DFT results

Task: estimate the PBEsol result for neutral antisite Ag on the Hf sublattice (AgHf) in tetragonal AgHf2Sb3 (space group P-4m2) (supercell size: 24 atoms) (remark: doubtful: the average over energy may be far from the value at the Fermi level itself, and can even change the other way).
Answer: D(E) averaged from about 0.4 eV below to about 0.4 eV above EF 0.495 states/eV per atom

Task: estimate the PBEsol result for C40 tantalum disilicide.
Answer: D(E) averaged from about 0.4 eV below to about 0.4 eV above EF 0.311 states/eV per atom

Task: estimate the PBEsol result for Pb substituting for Pt (8-fold site) in MnFe2Pt (space group Pmm2) (25% Pb).
Answer: D(E) averaged from about 0.4 eV below to about 0.4 eV above EF 1.064 states/eV per atom, spin polarization P close to the Fermi level -37.76 %, net spin magnetic moment per cell 35.59 μ_B and maximum atom-resolved spin moment 3.269 μ_B

Task: estimate the PBE result for tetragonal YAg2 (space group I4/mmm).
Answer: D(E) averaged from about 0.4 eV below to about 0.4 eV above EF 0.393 states/eV per atom

Task: estimate the r2SCAN result for an O-for-N substitution (ON) in rhombohedral TiHfCN (space group R3m) (14.3% O-doped).
Answer: D(E) averaged from about 0.4 eV below to about 0.4 eV above EF 0.292 states/eV per atom

Task: estimate the r2SCAN result for orthorhombic MgInAl2Si2 (space group Pmn21).
Answer: D(E) averaged from about 0.4 eV below to about 0.4 eV above EF 0.311 states/eV per atom

Q: What does optB86b-vdW give for Cu3Au-type HfRh3?
A: The D(E) averaged from about 0.4 eV below to about 0.4 eV above EF is 0.928 states/eV per atom.

Q: What does r2SCAN give for Zn substituting for In in Ir3In (space group Pm-3m) (1 in 8)?
A: The D(E) averaged from about 0.4 eV below to about 0.4 eV above EF is 0.933 states/eV per atom.